Simulation summary

transition state of the gas-phase protolysis Ru(C2H5)Cp(CO)2 + HBr → RuCpBr(CO)2 + C2H6, singlet pathway, elementary step 2 of 2 | ωB97X-D3(BJ) | H–C distance (bond formed in the reaction) 1.13 angstrom | MBO of the H–C bond that forms in the reaction 0.80
saddle point for the gas-phase Si(CH<sub>3</sub>)<sub>2</sub>(NH<sub>2</sub>)<sub>2</sub> + NH<sub>3</sub> → Si(CH<sub>3</sub>)(NH<sub>2</sub>)<sub>3</sub> + CH<sub>4</sub> protonolysis reaction, on the S = 0 spin surface | ωB97X-D3(BJ) | interatomic distance R(H-C) of the incipient bond 1.58 angstrom | Mayer bond order of the developing hydrogen–carbon bond 0.37